DFT results

At the LAK level, MgRuAs (space group Pnma, #62) shows a DOS near EF (about ±0.4 eV) of 0.415 states/eV per atom.
At the mBEEF level, Sc₂FePt(110) (space group P4/mmm, #123) (11.2 Å film) shows a DOS near EF (about ±0.2 eV) of 0.651 states/eV per atom, a spin polarisation of the electronic states near the Fermi level of -8.54 % and a largest single-site spin moment (m_max) of 2.692 μ_B.
At the DFT-HSE06 level, RhPt2Pd8 (space group C2/m) shows a DOS near EF (about ±0.4 eV) of 1.169 states/eV per atom.
At the vdW-DF2 level, gold replacing cobalt in C15 TiCo₂ (1 in 16) shows a DOS near EF (about ±0.4 eV) of 1.415 states/eV per atom, a spin polarisation of the electronic states near the Fermi level of -0.46 % and a largest single-site spin moment (m_max) of 0.014 μ_B.
According to PET-MAD-S 1.6 (machine-learned potential), HfZr₃Pd₄Cu₄In₄ (space group P4̄3m, #215) has a bulk modulus K of 129 GPa.
At the DFT-PBEsol level, the (101) surface of SmCoSb2 (space group P4/nmm) (7.8 Å film) shows a magnetization M of 1.44 μ_B/atom.
According to DFT-r2SCAN, PbClI(100) (space group P4/nmm, #129) (11.8 Å film) has a valence band maximum below the vacuum level of 6.84 eV.
According to DFT-r2SCAN, SrGa₄O₇ (space group Pmn2₁, #31) has a calculated maximum gap around the Fermi energy of 3.356 eV and a calculated HOMO-LUMO energy gap ΔEHL of 3.356 eV.
According to DFT-r2SCAN, a neutral Pb vacancy (site 2 of 3) in Pb3Sn2SeTe4 (space group Cm) (30-atom cell) has a calculated maximum gap around the Fermi energy of 0.828 eV and a calculated HOMO-LUMO energy gap ΔEHL of 0.000 eV.
According to r²SCAN-L, BaPt₂AsSb(010) (space group P2₁/m, #11) (9.3 Å film) (remark: doubtful: the cells may differ in a second way, such as a distortion that only some of them made, so their differences needn't come from the stated change) has a DOS near EF (about ±0.2 eV) of 0.452 states/eV per atom.
At the DFT-HSE06 level, the (11-20) surface of Cd3Zn2S2Se3 (space group R3m) (4.1 Å film) shows a calculated direct band gap of 3.114 eV.
At the DFT (LDA) level, ordered LiTe₀.₅S₁.₅(001) (space group P2₁/c, #14) (7.7 Å film) (remark: doubtful: it includes the strain energy of another functional's geometry) shows a specific surface energy of 0.46 J/m^2.